First-principles data

| Formula | Space group | Case | Method | Total spin-up minus spin-down population of the Ga atoms [electrons] | Total spin-up minus spin-down population of the In atoms [electrons] | Total spin-up minus spin-down population of the N atoms [electrons] | Total spin-up minus spin-down population of the O atoms [electrons] | Total spin-up minus spin-down population of the Zn atoms [electrons] |
|---|---|---|---|---|---|---|---|---|
| InGaZnO4 | P2/m | N on O's site, Ga and Zn ordered in rows, charge 0, spin 1/2, on the O site with 2 Ga and 2 Zn at a mean 2.03 Å, about Cs symmetry | PBEsol on HSE06 geometries | -0.01 | 0.00 | 0.73 | 0.23 | 0.05 |